Computed values

According to LAK on r2SCAN geometries, an O atom (bonded to 1 In and 3 Zn; 3.96 Å from the defect) at interstitial H (charge +1; as a hydroxyl; nearest metals Zn at 2.4 Å, Zn at 2.4 Å, Zn at 2.6 Å, Zn at 2.6 Å and In at 2.7 Å) in amorphous ternary oxide containing indium and zinc in a mole ratio of 1 to 5 (remark: such values missed their lab check; a learned potential made the glass; the sign means little, as η is near 1) has a ¹⁷O quadrupole coupling constant (C_Q) of -2.00 MHz.
According to LAK on r2SCAN geometries, an O atom (bonded to 3 In; 2.90 Å from the defect) at an O vacancy holding one H (charge -1; as H on metal; the missing O was bonded to 4 In; nearest metals In at 2.0 Å, In at 2.4 Å, Zn at 2.6 Å, In at 2.8 Å and In at 2.8 Å) in amorphous In-Ga-Zn oxide (In:Ga:Zn = 10:1:1) (remark: such values missed their lab check; a learned potential made the glass; it may ionize in a larger cell; metals trap two of the electrons, and in HSE06 such forms are almost never as stable as charge +1; includes a lasting rearrangement of the glass) has a ¹⁷O quadrupole coupling constant (C_Q) of 4.31 MHz.
According to DFT-r2SCAN, an O atom (bonded to 3 Ga; 2.98 Å from the defect) at an O vacancy holding one H (charge -1; as H on metal; the missing O was bonded to 3 Ga; nearest metals Ga at 1.4 Å, Ga at 1.7 Å, Ga at 2.1 Å, Ga at 3.1 Å and Ga at 3.5 Å) in non-crystalline Ga₂O₃ (remark: such values missed their lab check; a learned potential made the glass; metals trap two of the electrons) has a ¹⁷O quadrupole coupling constant (C_Q) of 5.11 MHz and an asymmetry parameter η of the electric field gradient tensor of 0.64.
At the HSE06 on r2SCAN geometries level, an O atom (bonded to 2 Ga and 1 Zn; 3.50 Å from the defect) at interstitial H (charge -1; as H on metal; nearest metals In at 1.8 Å, In at 2.3 Å, Ga at 2.4 Å, Ga at 2.7 Å and Ga at 3.1 Å) in a-InGaZnO (In:Ga:Zn = 1:3:2) (remark: such values missed their lab check; a learned potential made the glass; usually not the lowest form at this charge; includes a lasting rearrangement of the glass) shows a ¹⁷O quadrupole coupling constant (C_Q) of 5.21 MHz.
At the HSE06 on r2SCAN geometries level, an O atom (bonded to 2 In and 2 Zn; 3.03 Å from the defect) at an O vacancy holding one H (charge -1; as H on metal; the missing O was bonded to 3 In and 1 Zn; nearest metals Zn at 1.7 Å, In at 1.9 Å, In at 2.7 Å, Zn at 3.1 Å and In at 3.2 Å) in a-InGaZnO (In:Ga:Zn = 5:1:6) (remark: such values missed their lab check; a learned potential made the glass; metals trap two of the electrons, and in HSE06 such forms are almost never as stable as charge +1) shows a ¹⁷O quadrupole coupling constant (C_Q) of -3.04 MHz.
At the DFT-r2SCAN level, an O atom (bonded to 4 Zn at 1.94 to 1.99 Å) in a-InGaZnO (In:Ga:Zn = 1:1:4) (defect-free, quenched sample 6) (remark: such values missed their lab check; a learned potential made the glass; the sign means little, as η is near 1) shows a ¹⁷O quadrupole coupling constant (C_Q) of -2.02 MHz and an asymmetry parameter η of the electric field gradient tensor of 0.94.
At the DFT-r2SCAN level, an O atom (bonded to 2 In and 1 Ga at 1.84 to 2.13 Å) in amorphous In-Ga-Zn oxide (In:Ga:Zn = 3:2:1) (defect-free, quenched sample 3) (remark: such values missed their lab check; a learned potential made the glass) shows a ¹⁷O quadrupole coupling constant (C_Q) of 5.21 MHz and an asymmetry parameter η of the electric field gradient tensor of 0.60.
According to DFT-r2SCAN, an O atom (bonded to 4 Zn; 3.32 Å from the defect) at an O vacancy holding one H (charge -1; as H on metal; the missing O was bonded to 5 Zn; nearest metals Zn at 2.0 Å, Zn at 2.0 Å, Zn at 2.2 Å, Zn at 2.4 Å and Zn at 2.5 Å) in amorphous ternary oxide containing gallium and zinc in a mole ratio of 1 to 5 (remark: such values missed their lab check; a learned potential made the glass; it may ionize in a larger cell; metals trap two of the electrons, and in HSE06 such forms are almost never as stable as charge +1) has a ¹⁷O quadrupole coupling constant (C_Q) of 3.44 MHz and an asymmetry parameter η of the electric field gradient tensor of 0.22.
At the HSE06 on r2SCAN geometries level, an O atom (bonded to 1 In and 2 Ga; 3.17 Å from the defect) at an O vacancy (charge 0; the missing O was bonded to 1 In and 2 Ga; nearest metals Ga at 1.6 Å, In at 1.7 Å, Ga at 1.9 Å, Ga at 3.0 Å and Ga at 3.4 Å) in amorphous ternary oxide containing indium and gallium in a mole ratio of 1 to 2 (remark: such values missed their lab check; a learned potential made the glass) shows a ¹⁷O quadrupole coupling constant (C_Q) of 6.46 MHz.
At the LAK on r2SCAN geometries level, an O atom (bonded to 1 Ga and 3 Zn; 3.51 Å from the defect) at an O vacancy (charge 0; the missing O was bonded to 1 Ga and 2 Zn; nearest metals Ga at 1.5 Å, Zn at 1.5 Å, Zn at 2.1 Å, Ga at 3.2 Å and Zn at 3.4 Å) in amorphous Ga-Zn oxide (Ga:Zn = 1:2) (remark: such values missed their lab check; a learned potential made the glass) shows a ¹⁷O quadrupole coupling constant (C_Q) of -2.31 MHz.
At the HSE06 on r2SCAN geometries level, an O atom (bonded to 1 Ga and 2 Zn; 2.61 Å from the defect) at an O vacancy with one H 2.8 Å away (charge -1; as H on metal; the missing O was bonded to 2 Ga and 1 Zn; the metals nearest to the vacant site are Ga at 1.5 Å, Zn at 1.9 Å, Ga at 2.1 Å, Zn at 3.3 Å and Ga at 3.4 Å) in amorphous Ga-Zn oxide (Ga:Zn = 1:1) (remark: such values missed their lab check; a learned potential made the glass; metals trap two of the electrons) shows a ¹⁷O quadrupole coupling constant (C_Q) of 4.82 MHz.
According to LAK on r2SCAN geometries, an O atom (neighbours In at 2.10 Å (which has 3 O), In at 2.10 Å (5 O), In at 2.24 Å (6 O); 2.3 Å from the defect) at an O vacancy (charge 0; the missing O was bonded to 4 In; nearest metals In at 1.4 Å, In at 2.0 Å, In at 2.4 Å, In at 2.8 Å and Zn at 3.7 Å) in amorphous ternary oxide containing indium and zinc in a mole ratio of 2 to 1 (remark: such values missed their lab check; a learned potential made the glass) has a ¹⁷O quadrupole coupling constant (C_Q) of 4.82 MHz and an asymmetry parameter η of the electric field gradient tensor of 0.34.
According to LAK on r2SCAN geometries, an O atom (bonded to 3 In and 1 Zn; 3.78 Å from the defect) at interstitial H (charge +1; as a hydroxyl; nearest metals In at 2.6 Å, Ga at 2.7 Å, In at 2.7 Å, In at 2.9 Å and In at 3.0 Å) in amorphous In-Ga-Zn oxide (In:Ga:Zn = 3:1:1) (remark: such values missed their lab check; a learned potential made the glass) has a ¹⁷O quadrupole coupling constant (C_Q) of 2.25 MHz.
At the HSE06 on r2SCAN geometries level, an O atom (bonded to 2 Ga and 1 Zn; 3.99 Å from the defect) at interstitial H (charge -1; as a hydroxyl; nearest metals Ga at 2.3 Å, Ga at 2.5 Å, Ga at 2.5 Å, Ga at 2.6 Å and Ga at 2.7 Å) in a-InGaZnO (In:Ga:Zn = 1:4:1) (remark: such values missed their lab check; a learned potential made the glass; it may ionize in a larger cell; metals trap two of the electrons, and in HSE06 such forms are almost never as stable as charge +1) shows a ¹⁷O quadrupole coupling constant (C_Q) of 4.88 MHz.
At the DFT-r2SCAN level, an O atom (neighbours Zn at 2.01 Å (which has 5 O), In at 2.20 Å (6 O), In at 2.21 Å (6 O), In at 2.22 Å (4 O); 2.66 Å from the defect) at an O vacancy holding two H (charge 0; as two H on metals; the missing O was bonded to 3 In and 1 Zn; nearest metals In at 2.0 Å, Zn at 2.1 Å, In at 2.2 Å, In at 2.3 Å and Zn at 3.6 Å) in a-InGaZnO (In:Ga:Zn = 2:1:2) (remark: such values missed their lab check; a learned potential made the glass) shows a ¹⁷O quadrupole coupling constant (C_Q) of 3.15 MHz and an asymmetry parameter η of the electric field gradient tensor of 0.63.
At the LAK on r2SCAN geometries level, an O atom (bonded to 1 In and 3 Ga; 2.95 Å from the defect) at an O vacancy holding two H (charge +2; as one H on metal and a hydroxyl; the missing O was bonded to 3 Ga; nearest metals Ga at 1.9 Å, Ga at 2.0 Å, Ga at 2.4 Å, In at 3.3 Å and Ga at 3.3 Å) in amorphous ternary oxide containing indium and gallium in a mole ratio of 1 to 1 (remark: such values missed their lab check; a learned potential made the glass) shows a ¹⁷O quadrupole coupling constant (C_Q) of -3.16 MHz.
At the HSE06 on r2SCAN geometries level, an O atom (bonded to 2 In, 1 Ga and 1 Zn; to 2 In and 2 Ga without the defect; 2.42 Å from the defect) at an O vacancy (charge 0; the missing O was bonded to 1 In and 2 Zn; nearest metals Zn at 1.6 Å, In at 1.6 Å, Zn at 1.9 Å, Ga at 3.4 Å and Ga at 3.6 Å) in a-InGaZnO (In:Ga:Zn = 1:2:1) (remark: such values missed their lab check; a learned potential made the glass) shows a ¹⁷O quadrupole coupling constant (C_Q) of 3.31 MHz.
According to HSE06 on r2SCAN geometries, an O atom (bonded to 2 Ga; to 2 In and 2 Ga without the defect; 2.70 Å from the defect) at an O vacancy with one H 2.9 Å away (charge -1; as H on metal; the missing O was bonded to 2 In and 2 Ga; the metals nearest to the vacant site are Zn at 0.9 Å, In at 2.2 Å, In at 2.4 Å, Ga at 2.6 Å and Zn at 3.4 Å) in a-InGaZnO (In:Ga:Zn = 2:3:1) (remark: such values missed their lab check; a learned potential made the glass; metals trap two of the electrons, and in HSE06 such forms are almost never as stable as charge +1) has a ¹⁷O quadrupole coupling constant (C_Q) of -4.32 MHz.
At the LAK on r2SCAN geometries level, an O atom (bonded to 1 In and 2 Ga; 3.36 Å from the defect) at an O vacancy with two H 4.2 and 7.2 Å away (charge +2; as one H on metal and a hydroxyl; the missing O was bonded to 3 Ga; the metals nearest to the vacant site are Ga at 1.9 Å, Ga at 2.2 Å, Ga at 2.3 Å, Ga at 3.0 Å and Ga at 3.0 Å) in amorphous ternary oxide containing indium and gallium in a mole ratio of 1 to 5 (remark: such values missed their lab check; a learned potential made the glass) shows a ¹⁷O quadrupole coupling constant (C_Q) of 4.78 MHz.
According to DFT-r2SCAN, an O atom (bonded to 1 In and 2 Zn at 1.89 to 2.06 Å) in amorphous ternary oxide containing indium and zinc in a mole ratio of 1 to 1 (defect-free, quenched sample 5) (remark: such values missed their lab check; a learned potential made the glass) has a ¹⁷O quadrupole coupling constant (C_Q) of -3.21 MHz and an asymmetry parameter η of the electric field gradient tensor of 0.66.
At the HSE06 on r2SCAN geometries level, an O atom (of a hydroxyl; neighbours In at 2.26 Å (which has 5 O), In at 2.26 Å (6 O), In at 2.30 Å (5 O); H at 1.020 Å; 1.02 Å from the defect) at interstitial H (charge +1; as a hydroxyl; nearest metals In at 2.6 Å, In at 2.6 Å, In at 2.6 Å, In at 2.8 Å and Zn at 2.8 Å) in amorphous ternary oxide containing indium and zinc in a mole ratio of 5 to 1 (remark: such values missed their lab check; a learned potential made the glass; includes a lasting rearrangement of the glass; the sign means little, as η is near 1) shows a ¹⁷O quadrupole coupling constant (C_Q) of -3.40 MHz and an asymmetry parameter η of the electric field gradient tensor of 0.97.
At the DFT-r2SCAN level, an O atom (bonded to 2 In, 1 Ga and 1 Zn; 3.65 Å from the defect) at an O vacancy holding one H (charge -1; as H on metal; the missing O was bonded to 1 In, 1 Ga and 2 Zn; nearest metals Zn at 1.6 Å, Ga at 1.7 Å, Zn at 2.0 Å, In at 2.6 Å and Zn at 3.2 Å) in a-InGaZnO (In:Ga:Zn = 4:2:3) (remark: such values missed their lab check; a learned potential made the glass; it may ionize in a larger cell; metals trap two of the electrons, and in HSE06 such forms are almost never as stable as charge +1) shows a ¹⁷O quadrupole coupling constant (C_Q) of -2.62 MHz and an asymmetry parameter η of the electric field gradient tensor of 0.80.
According to LAK on r2SCAN geometries, an O atom (bonded to 4 Zn; 3.17 Å from the defect) at an O vacancy holding one H (charge -1; as H on metal; the missing O was bonded to 3 In and 1 Zn; nearest metals Zn at 1.8 Å, In at 1.9 Å, Zn at 2.0 Å, In at 2.8 Å and In at 3.7 Å) in amorphous ternary oxide containing indium and zinc in a mole ratio of 1 to 3 (remark: such values missed their lab check; a learned potential made the glass; it may ionize in a larger cell; metals trap two of the electrons, and in HSE06 such forms are almost never as stable as charge +1; includes a lasting rearrangement of the glass) has a ¹⁷O quadrupole coupling constant (C_Q) of 1.70 MHz.
At the HSE06 on r2SCAN geometries level, an O atom (bonded to 1 In and 2 Zn; 2.63 Å from the defect) at interstitial H (charge +1; as a hydroxyl; nearest metals Ga at 2.2 Å, Zn at 2.4 Å, Zn at 2.6 Å, Ga at 2.9 Å and In at 2.9 Å) in amorphous In-Ga-Zn oxide (In:Ga:Zn = 2:1:3) (remark: such values missed their lab check; a learned potential made the glass) shows a ¹⁷O quadrupole coupling constant (C_Q) of 5.06 MHz.